Calculations on aqueous [Hf(C4H4O5)(H2O)5]²⁺ (dodecahedral, singlet, ligand bound by 1 alcohol O and 2 carboxyl O, protonated at carboxyl O; ligand, in any protonation state: L-malate) with ωB97M-V/SMD//B3LYP-D4 with no outer waters yield a Hf–O(ligand alcohol) Wiberg bond index of 0.81, a lowest Hf–O(carboxyl) Wiberg bond index of 0.35, a highest Wiberg bond index for coordination of the ligand's carboxyl oxygen to hafnium of 0.51, a lowest Hf–O(H2O) WBI of 0.32 and a largest Hf–water Wiberg bond order of 0.40.